Calculated properties

amorphous In-Ga oxide (In:Ga = 1:5), Ga atom (bonded to 5 O; to 4 O without the defect; 2.90 Å from the defect) at interstitial H (charge -1; as a hydroxyl; nearest metals Ga at 2.6 Å, In at 2.7 Å, Ga at 2.8 Å, Ga at 2.9 Å and Ga at 3.2 Å)
functional: LAK on r2SCAN geometries
remark: such values missed their lab check; a learned potential made the glass; metals trap two of the electrons, and in HSE06 such forms are almost never as stable as charge +1; includes a lasting rearrangement of the glass
⁷¹Ga C_Q: 18.6 MHz

gaseous SiCl3(iPr-amd), name: trichloro(N,N'-diisopropylacetamidinato)silane
functional: binary-encounter-Bethe (BEB) theory on G0W0 levels//ωB97X-D3(BJ)
remark: not checked against measurements
electron energy at the peak of the ionisation cross section: 72 eV

MgO, pair made of a B-on-Mg substitution and a Ga-on-Mg substitution (BMg–GaMg), charge +2, Cs symmetry
functional: r²SCAN
mean B–O distance (defect B to 3 O neighbours): 1.407 Å
total spin magnetic moment: 0 μB

oxygen interstitial in melt-quenched amorphous InGaZnO₄ (270 K/ps), at a site where it rests at charge 0 as a peroxide ion, with O bonded to In at 2.15 Å, In at 2.21 Å, Zn at 2.36 Å, and O bonded to Zn at 1.99 Å, Zn at 2.12 Å
functional: HISS
remark: a learned potential made the glass; not checked against measurements, and a related check on crystals missed; one site in one model
(-2/0) CTL below the CBM: 1.26 eV
(-2/0) CTL above the VBM: 2.16 eV

WSe₂, Se primary knock-on atom (PKA), 2H polytype, bonded to 3 W, 168-atom cell at 0 K, at r2SCAN+rVV10's lattice, kicked about 3° off [11-20], 47° from pointing at a bonded neighbour, on a line that passes 0.2 Å from the Se atom 3.3 Å ahead, one trajectory after a recoil of 29.7 eV
functional: r2SCAN molecular dynamics
time of maximum E_pot: 156.0 fs
PKA displacement at the potential energy maximum: 2.62 Å
minimum Se–Se distance reached in the cell: 1.67 Å
shortest Se-W interatomic distance in the supercell during the trajectory: 1.98 Å
minimum W–W distance reached in the cell: 2.77 Å

ordered Ga₀.₈₇₅Al₀.₁₂₅As [#216], interstitial Ru (Ruᵢ), an ordered alloy
functional: HSE06
remark: a lower state may be missing; spin-orbit coupling matters here, and is left out; less sure for a partly filled d or f shell; this method missed its lab check
(0/+1) CTL above the VBM: 0.65 eV
(0/+1) CTL below the CBM: 0.83 eV

amorphous oxide of In and Ga in the atomic ratio 1:1, Ga atom (bonded to 4 O; 3.91 Å from the defect) at interstitial H (charge -1; as a hydroxyl; nearest metals Ga at 2.4 Å, In at 2.5 Å, In at 2.6 Å, Ga at 2.6 Å and Ga at 2.8 Å)
functional: r²SCAN
remark: not checked against measurements; a learned potential made the glass; it may ionize in a larger cell; metals trap two of the electrons, and in HSE06 such forms are almost never as stable as charge +1; includes a lasting rearrangement of the glass; without the cell's charged background, about 0.2 eV higher per unit of positive charge; with the core hole its sign may differ
Ga 1s binding energy shift without final-state effects, relative to the Ga average in the defect-free film: -0.15 eV
Ga 1s binding energy shift in the initial-state approximation, relative to the same atom without the defect: -0.03 eV

TaSi₂ [#180], Rh diffusing by the vacancy mechanism, on Ta's site, paired with a vacancy of Ta
functional: RPBE on r2SCAN geometries
remark: not checked against measurements
impurity–vacancy binding energy (positive if attractive): 0.23 eV

GaN, pair made of a Fe-on-Ga substitution and a P-on-N substitution (FeGa–PN), charge -1, spin 2, about Cs symmetry, nucleus: P with 3 Ga at 2.20 Å and 1 Fe at 2.25 Å, part of the defect, 2.25 Å from the atom with the most spin
functional: r2SCAN on HSE06 geometries
Voronoi spin population of the atom: 0.081 electrons

bare Mo(110) surface, surface Mo atom (bonded to 10 Mo, and to Al of the adsorbate; 0.1 Å below the adsorbate-free surface's top heavy atom) beside the adsorbed product of the step AlHMe2 → AlMe2* + H*, coverage 0.89 per nm²
functional: r2SCAN+rVV10
remark: the product may have lower forms
shortest Mo–Mo bond length: 2.61 Å
largest bonded Mo–Mo distance: 3.25 Å
Mo–Al bond length to the adsorbate: 2.69 Å

amorphous 1:1:4 indium-gallium-zinc oxide, O atom (bonded to 1 In and 3 Zn; 3.95 Å from the defect) at interstitial H (charge -1; as a hydroxyl; nearest metals Zn at 2.4 Å, Ga at 2.6 Å, Zn at 2.6 Å, Ga at 2.7 Å and Zn at 2.8 Å)
functional: r²SCAN
remark: not checked against measurements; a learned potential made the glass; the structure isn't a minimum in HSE06; it may ionize in a larger cell; metals trap two of the electrons, and in HSE06 such forms are almost never as stable as charge +1; includes a lasting rearrangement of the glass; without the cell's charged background, about 0.2 eV higher per unit of positive charge; with the core hole its sign may differ
O 1s binding energy shift without final-state effects, relative to the O average in the defect-free film: 0.15 eV
O 1s binding energy shift in the initial-state approximation, relative to the same atom without the defect: -0.11 eV

α-Al₂O₃ [#167], pair made of a Hf-on-Al substitution and a Si-on-Al substitution (HfAl–SiAl), charge -1, spin 1/2, about C3 symmetry, nucleus: Al with 6 O at 1.85 to 1.98 Å, 4.69 Å from the atom with the most spin, mean of 3 alike
functional: HSE06
remark: this charge is never the stable one
aluminum-27 nuclear quadrupole coupling eQV_zz/h: 2.31 MHz
electric field gradient asymmetry parameter: 0.18
Voronoi spin population of the atom: 0.002 electrons
local s-channel spin population (PAW-sphere projection): 0.001 electrons
net p-electron spin within the atom's projector augmented-wave sphere: 0.001 electrons